Calculated properties

compound	case	functional	remark	result
amorphous Al2O3 with 7.2 OH per nm²	reaction O-[C8H11O2Si]* + MoO2Cl2 → O-MoOCl2(O[C8H11O2Si])* at a full inhibitor layer of trimethoxy(phenyl)silane (bound by SiPh(OMe)3 + H* → SiC8H11O2* + CH4O; 1.8 per nm²), 1.11 nm² cell	r2SCAN+rVV10	not checked against measurements; one patch of a glass that a learned potential made; the slab has a lower form	reaction energy (from the separated reactants to the adsorbed products) -1.08 eV
bare iridium(111)	reaction Ru(EtCp)2 → C14H17Ru* + H* (by C-H scission; Ru(EtCp)2 = bis(ethylcyclopentadienyl)ruthenium), simulation cell cross-section 1.02 nm²	RPBE//r2SCAN+rVV10	not checked against measurements	reaction energy (from the separated reactants to the adsorbed products, with the surface annealed) 0.84 eV
bare tungsten(110)	reaction [C4H9S]* + SiH3(NSi2H6) → NSi2H6* + [C4H9S]SiH3 at a full inhibitor layer of butanethiol (bound by BuSH → C4H9S* + ½ H2; 6.1 per nm²), less one molecule per cell,, simulation cell cross-section 1.48 nm²	optB88-vdW//r2SCAN+rVV10	not checked against measurements; other bonds change too; the reference layer relaxed to a lower form	reaction energy (from the separated reactants to the adsorbed products) -0.35 eV; reaction energy (from the separated reactants to the separated products) -0.71 eV
bare Ru(0001)	reaction MoO2Cl2 → MoOCl2* + O* at a full inhibitor layer of butanal (bound by butanal → C4H7O* + ½ H2; 3.8 per nm²), 1.57 nm² cell	r2SCAN+rVV10	not checked against measurements; the inhibitors move aside, over an unknown barrier	reaction energy (from the separated reactants to the adsorbed products) -1.44 eV
bare TiN(100) surface	reaction MoCl5 → MoCl4* + Cl* at a full inhibitor layer of phenol (bound by phenol → C6H5O* + ½ H2; 5.6 per nm²), less one molecule per cell,, simulation cell cross-section 1.78 nm²	r2SCAN+rVV10	not checked against measurements	reaction energy (from the separated reactants to the adsorbed products) -3.22 eV
amorphous Si₃N₄ with 4.3 NH₂ and 4.3 NH per 100 Å² of surface	reaction Ru(tmm)(CO)3 → Ru(tmm)(CO)2* + CO (Ru(tmm)(CO)3 = tricarbonyl(trimethylenemethane)ruthenium) at a full inhibitor layer of phenol (bound by phenol → C6H5O* + H*; 1.7 per nm²), simulation cell cross-section 1.16 nm²	ωB97M-V//r2SCAN+rVV10	not checked against measurements; its edge-sharing tetrahedra may be unusually reactive; one patch of a glass that a learned potential made; the slab has a lower form	reaction energy (from the separated reactants to the adsorbed products) 0.07 eV; reaction energy (from the separated reactants to the separated products) 0.17 eV
amorphous HfO2 with 6.7 OH per nm²	reaction [C4H9S]* + Y(MeCp)3 → MeCp* + [C4H9S]Y(MeCp)2 (Y(MeCp)3 = tris(methylcyclopentadienyl)yttrium) at a full inhibitor layer of butanethiol (bound by BuSH + OH* → C4H9S* + H2O; 3.3 per nm²), 1.19 nm² cell	HSE06-D3(BJ)//r2SCAN+rVV10	not checked against measurements; in the adsorbed product the ligand only bridges to the surface; one patch of a glass that a learned potential made	reaction energy (from the separated reactants to the adsorbed products) -0.32 eV
amorphous WO3 with 4.1 OH per nm² (a model of tungsten's native oxide), carrying the product of O-H* + Ru(acac)2(CO)2 → O-Ru(acac)(CO)2* + Hacac	reaction Ru(acac)(CO)2* + H2 → RuH(CO)2* + Hacac, simulation cell cross-section 1.46 nm²	optB88-vdW//r2SCAN+rVV10	not checked against measurements; one patch of a glass that a learned potential made; the precursor's own reaction is doubtful	reaction energy (from the separated reactants to the adsorbed products) 0.19 eV; reaction energy (from the separated reactants to the separated products) 0.84 eV; desorption energy of the gaseous product 0.65 eV
amorphous SiO2 with 4.1 OH per nm²	reaction O-H* + RuCpEt(CO)2 → O-RuEt(CO)2* + CpH (RuCpEt(CO)2 = dicarbonyl(cyclopentadienyl)(ethyl)ruthenium) at a full inhibitor layer of bis(dimethylamino)dimethylsilane (bound by SiMe2(NMe2)2 + H* → SiC4H12N* + C2H7N; 2.1 per nm²), 1.45 nm² cell	optB88-vdW//r2SCAN+rVV10	not checked against measurements; one patch of a glass that a learned potential made; the slab has a lower form	reaction energy (from the separated reactants to the adsorbed products) 1.28 eV
clean NiSi(010) (Pnma setting, b the shortest axis)	reaction Hf(NEtMe)4 → C12H31HfN4* + H* (by C-H scission; Hf(NEtMe)4 = tetrakis(ethylmethylamido)hafnium), simulation cell cross-section 2.26 nm²	r2SCAN+rVV10	not checked against measurements; the slab has a lower form	reaction energy (from the separated reactants to the adsorbed products) -2.53 eV
bare Mo(110)	reaction MoO2Cl2 → MoOCl2* + O* at a full inhibitor layer of pinacolborane (bound by HBpin → BC6H12O2* + ½ H2; 2.6 per nm²), 1.54 nm² cell	optB88-vdW//r2SCAN+rVV10	not checked against measurements; other bonds change too	reaction energy (from the separated reactants to the adsorbed products) -3.55 eV
CoSi₂(111) (bare, Si-Co-Si termination)	reaction MoCl5 → MoCl4* + Cl* at a full inhibitor layer of (dimethylamino)trimethylsilane (bound by SiMe3(NMe2) → SiC5H14N* + H*; 2.7 per nm²), simulation cell cross-section 1.10 nm²	optB88-vdW//r2SCAN+rVV10	not checked against measurements; includes a rearrangement of the surface; other bonds change too; the inhibitors move aside, over an unknown barrier	reaction energy (from the separated reactants to the adsorbed products) -1.99 eV
(0001) surface of wurtzite CoO bearing 5.7 bridging OH groups per square nanometre, representing cobalt native oxide	reaction Ru(tmm)(CO)3 → C7H5O3Ru* + H* (by C-H scission, and then H2O leaves to the gas; Ru(tmm)(CO)3 = tricarbonyl(trimethylenemethane)ruthenium) at a full inhibitor layer of butylphosphonic acid (bound by BuPO3H2 → PC4H10O3* + H*; 2.8 per nm²), simulation cell cross-section 1.40 nm²	r2SCAN+rVV10	not checked against measurements	reaction energy (from the separated reactants to the adsorbed products) 1.77 eV; reaction energy (from the separated reactants to the separated products) 2.65 eV
amorphous MoO3 with 4.1 OH per nm² (a model of molybdenum's native oxide)	reaction O-H* + Hf(NMe2)4 → O-Hf(NMe2)3* + HNMe2 (Hf(NMe2)4 = tetrakis(dimethylamido)hafnium) at a full inhibitor layer of bis(dimethylamino)dimethylsilane (bound by SiMe2(NMe2)2 + H* → SiC4H12N* + C2H7N; 2.0 per nm²), less one molecule per cell,, 1.46 nm² cell	r2SCAN+rVV10	not checked against measurements; its electronic state is in doubt; one patch of a glass that a learned potential made	reaction energy (from the separated reactants to the separated products) -2.09 eV
OH/H-terminated Si₀.₅Ge₀.₅(100) (Si-OH and Ge-H on every dimer, alternating from side to side along the row)	reaction Ge-H* + MoCl5 → Ge-MoCl4* + HCl, simulation cell cross-section 1.22 nm²	r2SCAN+rVV10	not checked against measurements; one random arrangement of the alloy	reaction energy (from the separated reactants to the separated products) -1.16 eV
bare copper(111)	reaction HfCl4 → HfCl3* + Cl* at a full inhibitor layer of octylphosphonic acid (bound by OctPO3H2 → PC8H18O3* + ½ H2; 5.4 per nm²), less one molecule per cell,, simulation cell cross-section 1.48 nm²	r2SCAN+rVV10	not checked against measurements; the inhibitors move aside, over an unknown barrier; the reference layer relaxed to a lower form	reaction energy (from the separated reactants to the adsorbed products) -0.94 eV
bare TiC(100) surface	reaction Hf(NMe2)4 → C8H23HfN4* + H* (by C-H scission; Hf(NMe2)4 = tetrakis(dimethylamido)hafnium), simulation cell cross-section 1.21 nm²	RPBE//r2SCAN+rVV10	not checked against measurements	reaction energy (from the separated reactants to the adsorbed products) 1.44 eV
GaN(0001) fully covered by OH and H₂O in a 3:1 ratio, one per top Ga site	reaction Mo(CO)6 → Mo(CO)5* + CO, simulation cell cross-section 1.05 nm²	optB88-vdW//r2SCAN+rVV10	not checked against measurements; the polar slab has an unscreened field; the slab has a lower form	reaction energy (from the separated reactants to the adsorbed products) 0.22 eV; reaction energy (from the separated reactants to the separated products) 0.46 eV; desorption energy of the gaseous product 0.24 eV